compound & space group & theory & remark & result \\
\hline
orthorhombic Sr2Sn(001) covered by cubic LiCl(100) & - & r2SCAN+rVV10 with HSE06 band edges & - & VBO (LiCl − Sr2Sn) -5.39 eV; CBO (LiCl − Sr2Sn) 1.97 eV \\
orthorhombic BaZnOS(010) covered by cubic Si(100) & - & r2SCAN+rVV10 with HSE06 band edges & - & VBO (Si − BaZnOS) 1.96 eV; CBO (Si − BaZnOS) -0.304 eV \\
Zr18Mo8B3 & C2/m, #12 & r²SCAN & - & volume 19.3 Å³ per atom \\
fcc Pt(110)/hexagonal GaN(11-20) interface, coincidence cell 2 & - & r2SCAN+rVV10 & - & shortest interfacial contact distance 2.07 Å; interfacial dipole 0.594 eV \\
cubic Si(111) covered by A-type Nd2O3(01-11), coincidence cell 2 & - & r2SCAN+rVV10 with HSE06 band edges & 4f levels left out & VBO (Nd2O3 − Si) -3.07 eV; CBO (Nd2O3 − Si) 1.08 eV \\
tetragonal AlInP2(112) [zincblende (110)] covered by trigonal MgBr2(0001) & - & r2SCAN+rVV10 with HSE06 band edges & - & VBO (MgBr2 − AlInP2) -2.13 eV; CBO (MgBr2 − AlInP2) 1.14 eV \\
α-Ga(111) contact to cubic BeSe(110) & - & r2SCAN+rVV10 with HSE06 band edges & this method failed a lab check: a barrier's change between two metals on one substrate & n-type Schottky barrier 1.41 eV; p-type Schottky barrier 1.92 eV \\
cubic TbHg(100)/cubic NaCl(100) interface & - & r2SCAN+rVV10 & this method failed a lab check: work of separation & work of separation per unit area 0.411 J/m^2 \\